## Ba4TeSI2 in P2/m, monoclinic
LDA results
calculated band gap E_g: 0.0 eV

## Ti2WCu in P4/mmm, tetragonal
EAM (force field) results
remark: doubtful: it relaxed to a cell whose proportions differ from the given one's by over 8%
cell volume per atom: 16 Å3/atom

## NaNbSe3 in R-3, rhombohedral
PBEsol results
remark: doubtful
mean high-frequency relative permittivity: 12.33
n_avg (long-wavelength limit, mean over directions): 3.511

## Rb2PtSe2 in Immm, orthorhombic, on the lattice of Rb2PtS2
HSE06 results
calculated band gap E_g: 2.1 eV